Calculated properties

* Sn6SiO8 (F-43m): HSE06 calculated VBM–CBM gap 2.20 eV
* CoV (Pm-3m): r²SCAN calculated density 7.570 g/cc, mean NN distance 2.502 Å, unit cell dimension a 2.889 Å, average distance from the Co site to its 8 nearest neighbors 2.502 Å
* AgAu (P4/nmm): r2SCAN-L density of states within about 0.2 eV of the Fermi energy 0.289 states/eV per atom
* VFeP (P63/mmc): r²SCAN density of states within about 0.2 eV of the Fermi energy 1.025 states/eV per atom
* Hf3Se2 (I4/mmm), +1.5% uniaxial strain along [110], other dimensions held: r2SCAN+D3(BJ) density of states within about 0.2 eV of the Fermi energy 0.297 states/eV per atom, E_strained − E_unstrained 4.137 meV atom⁻¹, uniaxial stress σ (positive in tension) 3.984 GPa
* ZrTe2 (Fd-3m), at the lattice parameters of TiTe2: HSE06 lowest ω_opt(Γ) (< 0 if imaginary) 64.37 cm^-1
* MnRe3Ga4Si4 (I4mm), uniaxial strain ∥ [110]: +3%, transverse dimensions constant: r²SCAN calculated minimum direct band gap 0.579 eV
* YScO3 (Imma): r2SCAN+D3(BJ) (remark: without LO-TO splitting) top zone-centre optical mode 714 cm^-1
* Zr2Co2BiSb (P-4m2), 2 + 2 superlattice: vdW-DF2 average volume per atom 21.0 Å³/atom
* ordered K1.5Rb0.5PdH2 (Amm2): PBEsol average volume per atom 20.8 Å³/atom
* MoP2 (Cmc2_1), -2% isotropic strain within the (100) plane: vdW-DF3-opt1 average volume per atom 14.3 Å³/atom
* HfRu2Si2 (I4/mmm): PBEsol K0 210 GPa
* Ru2W3C2N3 (P-6m2), at the lattice parameters of Nb2W3C2N3: r²SCAN mean NN distance 2.181 Å, average distance from the Ru site to its 6 nearest neighbors 2.235 Å
* MgCu4In (F-43m): HSE06 (remark: without LO-TO splitting) top zone-centre optical mode 288 cm^-1
* L12 AuNi3, at the lattice parameters of AuCu3: LDA density of states within about 0.2 eV of the Fermi energy 1.877 states/eV per atom, average Fermi velocity 1.777 10⁵ m/s, spin polarization around the Fermi energy -78.08 %, largest single-site spin moment (m_max) 0.506 μB
* SrCaRh2Zn (Imm2): PET-OMat-S (machine-learned potential) K0 66 GPa
* Ag4OSe (P4mm): LDA (remark: doubtful: it relaxed to a cell whose proportions differ from the given one's by over 8%; without LO-TO splitting) top zone-centre optical mode 414 cm^-1
* ordered Mg0.5Cd0.5Te0.25S0.75 (Cm): PBEsol K0 52 GPa
* Cs2CaH2F2 (I4/mmm): PBE0+SOC (remark: without LO-TO splitting) top zone-centre optical mode 904 cm^-1
* GaAlInBP4 (Pm): AFQMC atomization energy per atom 4.026 eV per atom
* PdPt3S4 (Fmmm): r²SCAN ΔHf -0.53 eV per atom
* Hf2TiTe6 (C2/m): r2SCAN+rVV10 lowest ω_opt(Γ) (< 0 if imaginary) 44.35 cm^-1
* MoRuIrO6 (P3m1), +1% isotropic strain within the (0001) plane: HSE12s calculated VBM–CBM gap 0.00 eV
* ordered Ga0.25Al0.75N (Amm2), +2% strain applied along the [100] axis: r2SCAN-L average volume per atom 10.8 Å³/atom